Simulation summary

α-cristobalite SiO2(101) with 4.9 single silanols per nm², reaction O-Hf(C5H5)(NMe2)2* + H2O + H2O → O-Hf(C5H5)(NMe2)(OH)* + HNMe2 + H2O (co-reactant's ligand exchange; following O-H* + HfCp(NMe2)3 → O-Hf(C5H5)(NMe2)2* + HNMe2; the grafted Hf is bonded to one O of the surface), 1.63 nm² cell | rev-vdW-DF2//r2SCAN+rVV10 (remark: not checked against measurements) | co-adsorption energy of the two molecules in the initial state, with negative values meaning binding -0.51 eV | reaction energy with both reactants and products at infinite separation -0.52 eV | overall reaction energy at the best site found, separated reactants to separated products -0.58 eV | reaction energy to the adsorbed product state, referenced to the separated reactants, before desorption -1.27 eV | total desorption energy of the two gaseous products 0.76 eV